First-principles data

We ran B3LYP-D4/C-PCM on the first transition state in the aqueous cleavage of the Ga-As bond of Ga(OH)2(H2O)-AsH2 (a cluster model of GaAs) by OH⁻ (2 further explicit waters, etchant at 1 mol/L, hydrolysis; at this point: Ga-O forms and Ga-As breaks) and found that its Ga-As bond distance (bond to the leaving group) is 3.365 angstrom, its magnitude of the imaginary vibrational frequency is 71 cm^-1, its Ga···O distance for the bond being formed is 1.998 angstrom and its angle θ between the incipient bond and the bond to the leaving group (LG) is 73 degrees. We ran r²SCAN+rVV10 on wurtzite GaN containing 50 at.% lutetium relative to total cations (fully relaxed, one Ga24Lu24N48 SQS, lowest unconstrained polarization switching pathway found for 48 f.u.) and found that its transition-state cell volume normalized per cation site is 27.33 Å³, its c/a ratio in the transition-state geometry is 1.453 and its calculated energy band gap (at the transition state) is 1.91 eV. When an ordered monolayer of the phosphonic acid C2H7O3P (R-PO(OH)2 → RPO3H* + H*, R = ethyl, H* on a surface anion) on clean monoclinic WO3(001) (coverage 3.69 molecules nm⁻², 2 per surface cell) is calculated with optB88-vdW on rev-vdW-DF2 geometries (remark: this kind of calculation missed its lab check; such changes were mostly too negative; protons moved, so the layer isn't quite the equation's product), the coating-induced work function change Δφ from the vacuum level shift under flat-band conditions is -1.82 eV. We ran ωB97X-D3(BJ) on gaseous ZnEt2(NHMe2)⁻ (doublet, in loosely held pieces, anion of: (dimethylamine)diethylzinc) (remark: the ion is at best metastable) and found that its net atomic charge of zinc in the Hirshfeld scheme is 0.00 e and its integrated spin density on the Zn atom (Hirshfeld partitioning) is 0.64. We ran transition-state theory on optB88-vdW//r²SCAN+rVV10 on the reaction O-[C4H12NSi]* + MoCp2H2 → O-MoH(C5H5)2* + [C4H12NSi]H (MoCp2H2 = bis(cyclopentadienyl)dihydridomolybdenum) at a full inhibitor layer of bis(dimethylamino)dimethylsilane (bound by SiMe2(NMe2)2 + H* → SiC4H12N* + C2H7N; 2.1 per nm²), less one molecule per cell, on amorphous SiO2 with 4.1 OH per nm² (1.45 nm² cell, gas at 10 Pa) (remark: not checked against measurements; an unconfirmed saddle; one patch of a glass that a learned potential made; the reference layer relaxed to a lower form; the slab has a lower form; with estimated vibrations) and found that its log10 k_fwd (k_fwd in s⁻¹, adsorbed reactant) at 250 °C is -14.2. We ran r²SCAN+rVV10 on the reaction Ru(EtCp)2 → C14H17Ru* + H* (by C-H scission; Ru(EtCp)2 = bis(ethylcyclopentadienyl)ruthenium) at a full inhibitor layer of chlorotrimethylsilane (bound by SiMe3Cl → SiC3H8Cl* + ½ H2; 1.9 per nm²), less one molecule per cell, on bare Ru(0001) slab (slab cell with a surface area of 1.57 nm²) (remark: not checked against measurements; an unconfirmed saddle; the inhibitors move aside, over an unknown barrier; the reference layer relaxed to a lower form) and found that its apparent activation energy relative to the separated reactants is -1.22 eV, its activation energy Ea referenced to the adsorbed state is 0.52 eV and its TS energy on the inhibited surface relative to that on the uninhibited surface, each at its best site is 1.07 eV. We ran ωB97M-V//ωB97X-D3(BJ) on gaseous CoCl2(PMe3)⁺ (cation of: dichloro(trimethylphosphine)cobalt) and found that its ground-state spin multiplicity (2S + 1) is 3. When a H–O defect pair (H_i–O_i) in ferroelectric orthorhombic HfO2 (lowest formation energy configuration for each q) is calculated with HSE06 (remark: not checked against measurements), the ΔEf (q = -1, EF = E_VBM) at a hydrostatic volume change ΔV/V0 = -1.5% is 198 meV, the ΔEf (q = -1, EF = E_VBM) at a hydrostatic volume change ΔV/V0 = +1.5% is -198 meV, the change in defect formation energy at -2% biaxial strain in the (001) plane for charge state -1, with the Fermi level at the VBM is 140 meV, the change in defect formation energy at +2% biaxial strain in the (001) plane for charge state -1, with the Fermi level at the VBM is -245 meV, the strain-induced shift in formation energy for charge state q = -1 with EF at the valence band maximum, uniaxial stress along [100], ε = -1% is 27 meV and the strain-induced shift in formation energy for charge state q = -1 with EF at the valence band maximum, uniaxial stress along [100], ε = +1% is -39 meV. We ran r²SCAN on an In atom (bonded to 5 O and 1 H; to 6 O without the defect; 1.94 Å from the defect) at interstitial H (charge -1; as H on metal; nearest metals Zn at 1.7 Å, In at 1.9 Å, In at 3.0 Å, In at 3.3 Å and Ga at 3.4 Å) in amorphous InGaZnO_x (In/Ga/Zn molar ratio 3/1/1) (remark: such values missed their lab check, which had only other elements; a learned potential made the glass; usually not the lowest form at this charge; the sign means little, as η is near 1) and found that its indium-115 quadrupolar coupling C_Q is 191 MHz and its quadrupolar asymmetry is 0.99. We ran rev-vdW-DF2 on Al(CH2CHCH2)Cl2 on Al/Rh-terminated RhAl(110) and found that its vibrational zero-point energy change accompanying adsorption is 0.01 eV, its sum of net atomic Bader charges over the adsorbate is -0.09 e, its ΔΦ_ads at an area of 1.01 nm² per adsorbate is 0.23 eV and its largest harmonic frequency of the adsorbed species is 3076 cm^-1. When a freestanding (111) thin film (t = 1.1 nm) of Rh in Fm-3m (5 layers of atoms, upper face decorated with ordered fluorine adatoms at an areal density of 8 nm⁻²) is calculated with r²SCAN, the optimized spacing between layers 1 and 2, counted from the top surface is 2.145 angstrom, the optimized spacing between layers 2 and 3, counted from the top surface is 2.211 angstrom and the optimized spacing between layers 3 and 4, counted from the top surface is 2.184 angstrom. When N-decorated O vacancy near the interface of amorphous Al2O3 on amorphous InGaZn4O7 (5.2 Å into the a-Al2O3 from interface 1) is calculated with HSE06 (remark: one site in one model; a metastable level; this method missed its lab check), the (+1/0) charge transition level above the VBM of amorphous InGaZn4O7 is 2.12 eV and the (0/-1) charge transition level above the VBM of amorphous InGaZn4O7 is 2.04 eV. When the reaction Ir(acac)* + O* → Ir(CH3C(O)CC(CH3)O)* + OH* on Ir(111) (acac: acetylacetonate) is calculated with rev-vdW-DF2 (remark: this method missed its lab check), the energy barrier measured from the isolated adsorbed reactants is 0.93 eV. When the reaction [C2F3O2]* + Hf(NMe2)4 → NMe2* + [C2F3O2]Hf(NMe2)3* (Hf(NMe2)4 = tetrakis(dimethylamido)hafnium) at a full inhibitor layer of CF3COOH (bound by CF3COOH → C2O2F3* + ½ H2; 6.1 per nm²) on bare Cu(111) slab (surface cell area 1.48 nm², p = 10 Pa) is calculated with transition-state theory on r²SCAN+rVV10 (remark: not checked against measurements; a lower path may exist; from a constrained structure, not a true saddle; the adsorbed precursor is ionized, so this holds only at about one per cell; with estimated vibrations), the log10 of the first-order pre-exponential factor for reaction of the adsorbed species in s⁻¹ at 250 °C is 9.9 and the log10 k_fwd (k_fwd in s⁻¹, adsorbed reactant) at 250 °C is -35.6. When one N atom replacing one O atom in a-InGaZnO4 cooled at a rate of 3 K ps⁻¹ (EF = E_CBM, chemical potentials from ½N2 and ½O2, O site with bonds of 1.85 Å to Ga, 1.97 and 2.14 Å to Zn and 2.21 Å to In before substitution) is calculated with HSE06 (remark: a learned potential made the glass; not checked against measurements, and a related check on crystals missed; one site in one model), the E_f (q = -1) is 3.71 eV. We ran ωB97M-V//ωB97X-D3(BJ) on gaseous SnEt3 (name: triethyltin) and found that its Sn 5p weight in the excess-electron MO of the relaxed anion is 56 %, its Sn 5s weight in the excess-electron MO of the relaxed anion is 20 %, its C 2p weight in the excess-electron MO of the relaxed anion is 15 %, its H 1s weight in the excess-electron MO of the relaxed anion is 5 % and its excess-electron orbital RMS radius (optimised anion) is 2.1 angstrom.